First-principles data

DFT-r2SCAN predicts that Cs3Li2O10Y5 (space group R3m, rhombohedral) has a crystal density of 5.14 g/cm³, a ΔE vs. competing phases of 48 meV per atom and a cohesive energy of the solid of 5.67 eV per atom.

r²SCAN+rVV10 predicts that Bi3Li5Pd8 (space group Pm-3m, cubic) has a volume of 16 Å³/atom.

a fit to the RPA's screening (on r²SCAN's bands) predicts that AgCdInS3 (space group R3m, rhombohedral) has a screening parameter μ of 1.26 Å⁻¹.

DFT-r2SCAN gives the (001) surface of RbNaAl2Si2 (space group P4/nmm) a surface energy of 0.0 J/m2.

DFT-HSE06 gives Cu3PS4 (space group P-43m, cubic) a computed band gap of 0.8 eV.

DFT-r2SCAN predicts that FeSi-type GaPt has a net magnetization of 0.0 Bohr magnetons per atom.

DFT-PBEsol gives the InP/InAs heterostructure with a cation-first interface and −0.65% strain in InAs a strain magnitude in the barrier of 2.88 %.

DFT-r2SCAN gives AlKSe2 (space group I-42d, tetragonal) a crystal density of 3.24 g/cm³, a ΔE vs. competing phases of 50 meV per atom and a cohesive energy of the solid of 3.68 eV per atom.

DFT-r2SCAN gives Au2PdSm (space group I4/mmm, tetragonal) a volume of 19 Å³/atom.

DFT-r2SCAN gives IrZn(211) surface (space group Pm-3m, cubic) a surface energy of 2.1 J/m2.

PBEsol gives Pt on AO-ended BaZrO3 at +0% strain a dead-layer equivalent oxide thickness of 0.546 Å of SiO₂ and an n-type Schottky barrier height of 1.19 eV.

DFT-r2SCAN gives As2NiPr (space group I-4m2, tetragonal) a crystal density of 7.26 g/cm³, a ΔE vs. competing phases of 36 meV per atom and a density of states at the Fermi energy of 0.35 per eV per atom.

HSE06+D3 predicts that As4CsFO6 (space group C2/m, monoclinic) has a computed band gap of 4.3 eV.

r²SCAN+rVV10 gives Na2CoIrS4 (space group C2/m) a net magnetization of 0.0 Bohr magnetons per atom.

DFT-r2SCAN gives GaSbZr (space group P4/nmm, tetragonal) a crystal density of 7.18 g/cm³, a ΔE vs. competing phases of 141 meV per atom, a cohesive energy of the solid of 4.20 eV per atom and a density of states at the Fermi energy of 0.67 per eV per atom.

optB86b-vdW gives I2Pm2Sn (space group R-3m, rhombohedral) an enthalpy of formation of -1.2 eV per atom.